compound & space group & case & functional & calculated band gap [eV] \\
\hline
InSiTe$_3$ & P$\bar{3}$1m & (0001) in-plane biaxial strain of +0.5% & r2SCAN+D3(BJ) & 0.66 \\